{"formula": "Tl2TiSb2Se6", "sg": "C2/m", "xc": "HSE", "calculated band gap [eV]": 1.01}
{"formula": "CaLa2HfO6", "sg": "P2_1/c, no. 14", "xc": "HSE", "calculated band gap [eV]": 6.37}
{"formula": "K2CdZr(C2O4)4·8H2O", "sg": "I-4, no. 82", "xc": "HSE", "calculated band gap [eV]": 4.73}
{"formula": "SnGeF6", "sg": "C2/c, no. 15", "xc": "HSE", "calculated band gap [eV]": 5.86}
{"formula": "C11H7Br2N5O6", "sg": "P-1", "xc": "r2SCAN+rVV10", "calculated band gap [eV]": 1.49}
{"formula": "LaCoTeO6", "sg": "P312, no. 149", "xc": "HSE", "calculated band gap [eV]": 4.49}
{"formula": "Ca4SiBi", "sg": "C2/c, no. 15", "xc": "HSE", "calculated band gap [eV]": 0.00}
{"formula": "Te3Se", "sg": "C2/m", "xc": "HSE", "calculated band gap [eV]": 0.00}
{"formula": "LuCu6O8", "sg": "Fm-3m, no. 225", "xc": "HSE", "calculated band gap [eV]": 0.00}
{"formula": "KTl2PO4", "sg": "Pmn2_1, no. 31", "xc": "HSE", "calculated band gap [eV]": 2.08}
{"formula": "Sc4O4Se3", "sg": "Amm2, no. 38", "xc": "HSE", "calculated band gap [eV]": 1.35}
{"formula": "K6NiBr8", "sg": "Fm-3m, no. 225", "xc": "HSE", "calculated band gap [eV]": 3.94}